{"formula": "AlLaSn", "sg": "P6₃/mmc", "xc": "DFT (PBEsol)", "bulk modulus [GPa]": 66}
{"formula": "BaYIn₂", "sg": "P4/mmm", "xc": "HSE06 hybrid DFT", "bulk modulus [GPa]": 38}
{"formula": "Mg₃RhCu₂", "sg": "P-3m1", "xc": "PET-OMat-S (machine-learned potential)", "bulk modulus [GPa]": 84}
{"formula": "CdSn₃Te₄", "sg": "P4/mmm", "xc": "HSE06 hybrid DFT", "bulk modulus [GPa]": 45}
{"formula": "MgZnSi₂Sb₃P", "sg": "P1", "xc": "DFT (PBEsol)", "bulk modulus [GPa]": 57}
{"formula": "FrAgCuPo₂", "sg": "I-4m2", "xc": "DFT (PBEsol)", "bulk modulus [GPa]": 26}
{"formula": "LaAgSeS", "sg": "P3m1", "xc": "HSEsol", "bulk modulus [GPa]": 58}
{"formula": "Hg3SSeTe", "sg": "Cm", "xc": "Stillinger-Weber (force field)", "bulk modulus [GPa]": 52}
{"formula": "MgRhCuSn", "sg": "F-43m", "xc": "PET-OMat-S (machine-learned potential)", "bulk modulus [GPa]": 113}
{"formula": "In₂AlGaSbAs₃", "sg": "Cm", "xc": "DFT (PBEsol)", "bulk modulus [GPa]": 57}
{"formula": "InGa₅N₅As", "sg": "P3m1", "xc": "PET-OMat-S+D3(BJ) (machine-learned potential)", "bulk modulus [GPa]": 130}
{"formula": "Ga₃Al₂PSb₄", "sg": "R3m", "xc": "PET-OMAD-S (machine-learned potential)", "bulk modulus [GPa]": 53}
{"formula": "AlMo₄", "sg": "I4/m", "xc": "DFT (PBEsol)", "bulk modulus [GPa]": 237}
{"formula": "Mg2Hg2ZnS5", "sg": "Cm", "xc": "DFT (PBEsol)", "bulk modulus [GPa]": 62}
{"formula": "Zn₄S₂SeTe", "sg": "I-4", "xc": "Stillinger-Weber (force field)", "bulk modulus [GPa]": 82}
{"formula": "BaSrZn4O6", "sg": "C2/m", "xc": "DFT (PBEsol)", "bulk modulus [GPa]": 128}
{"formula": "RhCu₃", "sg": "Pmm2", "xc": "DFT (PBEsol)", "bulk modulus [GPa]": 194}
{"formula": "HfTi3Rh4As4", "sg": "P-43m", "xc": "SOGGA11", "bulk modulus [GPa]": 158}
{"formula": "ordered Sn₀.₅Ge₀.₃Si₀.₂", "sg": "R3m", "xc": "SevenNet-0 (machine-learned potential)", "bulk modulus [GPa]": 46}
{"formula": "BaGeF", "sg": "R-3m", "xc": "DFT (PBEsol)", "bulk modulus [GPa]": 54}
{"formula": "LaPdTe", "sg": "P-6m2", "xc": "rev-vdW-DF2", "bulk modulus [GPa]": 80}
{"formula": "Rb₄Sn₃GeSb₂Bi₂", "sg": "Cm", "xc": "DFT (PBEsol)", "bulk modulus [GPa]": 23}
{"formula": "NaCa₄B₃N₆", "sg": "Im-3m", "xc": "SG4", "bulk modulus [GPa]": 88}
{"formula": "AlPOS₃", "sg": "P1", "xc": "DFT (PBEsol)", "bulk modulus [GPa]": 26}
{"formula": "Nb₃Ta₂Mo₂", "sg": "R-3m", "xc": "DFT (PBEsol)", "bulk modulus [GPa]": 216}
{"formula": "HfPtPdZn", "sg": "I-4m2", "xc": "PET-OMat-S (machine-learned potential)", "bulk modulus [GPa]": 165}
{"formula": "Lu₂MnNi₃Ge₄", "sg": "C222", "xc": "DFT (PBEsol)", "bulk modulus [GPa]": 139}
{"formula": "Nb2MoAl", "sg": "P42/mmc", "xc": "PET-OMAD-S (machine-learned potential)", "bulk modulus [GPa]": 165}
{"formula": "Pd₂Ni₄AgAuSn₄", "sg": "Immm", "xc": "MACE-MPA-0 (machine-learned potential)", "bulk modulus [GPa]": 96}
{"formula": "ScGaAl₂N₄", "sg": "R3m", "xc": "PET-OMAD-S+D3(BJ) (machine-learned potential)", "bulk modulus [GPa]": 181}
{"formula": "AlB₄N₄P", "sg": "R3m", "xc": "DFT (PBEsol)", "bulk modulus [GPa]": 255}
{"formula": "Mg₂NiAg", "sg": "Fm-3m", "xc": "BEEF-vdW", "bulk modulus [GPa]": 71}